DFT results

amorphous In-Ga oxide (In:Ga = 2:1), In atom (bonded to 6 O at 2.04 to 2.38 Å), defect-free, quenched sample 8
functional: r2SCAN with semicore states
remark: such values missed their lab check, which had only other elements; a learned potential made the glass; the sign means little, as η is near 1
¹¹⁵In NQCC (C_Q): 234 MHz

amorphous In-Zn-O with In:Zn = 2:1, In atom (bonded to 6 O; 3.82 Å from the defect) at an O vacancy (charge +2; the missing O was bonded to 3 In and 1 Zn; nearest metals In at 2.0 Å, Zn at 2.4 Å, In at 2.5 Å, In at 2.6 Å and Zn at 3.2 Å)
functional: HSE06 on r2SCAN geometries
remark: such values missed their lab check, which had only other elements; a learned potential made the glass
¹¹⁵In NQCC (C_Q): -188 MHz